Computed values

At the HSE06 hybrid DFT level, the (100) surface of D022 niobium trialuminide (9.6 Å film) (remark: doubtful: it includes the strain energy of another functional's geometry) shows a surface energy γ of 2.22 J/m².
At the Stillinger-Weber (force field) level, the (100) surface of Zn$_{5}$S$_{4}$Se (I$\bar{4}$m2) (7.7 Å film) shows a surface energy γ of 1.13 J/m².
According to SevenNet-l3i5 (machine-learned potential), the (100) surface of EuNiGe$_{3}$ (I4mm) (4.3 Å film) has a surface energy γ of 0.67 J/m².
According to r2SCAN meta-GGA, the (10$\bar{1}$0) surface of Zn$_{3}$S$_{2}$Te (P6$_{3}$mc) (3.4 Å film) has a surface energy γ of 0.48 J/m².
According to r2SCAN+D3(BJ)-ATM, the (11$\bar{2}$0) surface of KNaPH (P3m1) (12.4 Å film) has a surface energy γ of 0.48 J/m².
At the LAK level, the (110) surface of NaCdSbS$_{3}$ (C2/c) (8.5 Å film) (remark: doubtful: it includes the strain energy of another functional's geometry) shows a surface energy γ of 0.43 J/m².
According to HSE06 hybrid DFT, the (100) surface of CaMg$_{2}$Cu$_{2}$ (I4/mmm) (8.3 Å film) (remark: doubtful: it includes the strain energy of another functional's geometry) has a surface energy γ of 0.82 J/m².
According to DFT (PBEsol), the (100) surface of MgMnBi$_{2}$S$_{4}$Br$_{2}$ (C2/m) (12.5 Å film) (remark: not the ground state) has a surface energy γ of 0.44 J/m².